With HSE, we obtain for an O vacancy with added F near the interface of amorphous SiO2 on amorphous InGaZnO4 (model 2) (3.2 Å into the amorphous InGaZnO4 from interface 1) (remark: one site in one model; shallow levels aren't counted; includes a wider rearrangement of the stack) a stable defect charge from VBM to CBM of amorphous InGaZnO₄ of 1 e. With r²SCAN, we obtain for C_O near the a-Al₂O₃/a-InGaZnO₄ interface (1.2 Å into the amorphous InGaZnO4 from interface 1) (remark: one site in one model; shallow levels aren't counted; includes a wider rearrangement of the stack) a stable defect charge from VBM to CBM of amorphous InGaZnO₄ of 4 e.